DFT results

SevenNet-0+D3(BJ) (machine-learned potential) gives C4H2N2O4 [P21/c] (at 4.5 GPa) a frequency of the lowest Γ-point optical mode (negative values denote imaginary frequencies) of 109.7 cm⁻¹.